Computed values

r2SCAN ΔSCF on r2SCAN+rVV10 geometries predicts that a surface Hf atom (bonded to 6 O, and to Cl of the adsorbate; 1.1 Å below the adsorbate-free surface's top heavy atom; one of 2 alike) beside intact adsorbed HfCl4 on hydroxylated monoclinic HfO2(001), with 7.6 bridging OH per nm² (coverage 0.95 per nm²) (remark: its lab check passed, but had no case like this; partly dissociated, with a bond stretched by over 18%; less sure for a transition metal in a compound) has an EB(Hf 4f7/2) − EB(substrate Hf 4f7/2) of -0.05 eV, a ΔBE_initial(Hf 4f7/2) vs. substrate peak of -0.17 eV and a Hf 4f7/2 XPS shift due to final-state effects, measured from the substrate's own peak of 0.12 eV.